Calculated properties

DFT-PBEsol run on InGaTe₂, free-standing 2D crystal finished: calculated widest gap in the density of states around E_F = 1.403 eV, calculated highest occupied to lowest unoccupied eigenvalue gap = 1.403 eV
DFT (LDA) run on ZrTiSi₂ (1 0 0) surface (P2₁/m), 5.1 Å thick finished: work function = 4.09 eV